First-principles data

Li2Ca2Si5O13 (space group P-1, no. 2)
functional: r2SCAN
elastic constant (C11): 175 GPa
elastic constant (C12): 46.5 GPa
elastic constant (C13): 38.8 GPa
elastic constant (C22): 133 GPa
elastic constant (C23): 34.8 GPa
elastic constant (C33): 199 GPa

AuP3 (space group Pmmn, no. 59)
functional: r2SCAN
states at the Fermi level: 0.21 per eV per atom